r2SCAN+rVV10 gives monoclinic Rb₃Ac₂UTe₆ (C2/m) an enthalpy of formation of -1.59 eV/atom.